Calculated properties

* Cs3GaSb2(010) slab in Immm: r²SCAN surface energy per unit area 0.14 J m-2
* scandium(III) selenide (Sc2Se3) in Fddd: r²SCAN r2SCAN electron-phonon coupling constant λ at a doping of 0.1 electrons per atom 0.22, ω_log (r2SCAN, electron doping of 0.1 e/atom) 18.6 meV, anisotropic Tc at a doping of 0.1 electrons per atom (r2SCAN) 0.0 K, r2SCAN superconducting transition temperature at a doping of 0.1 electrons per atom 0.0 K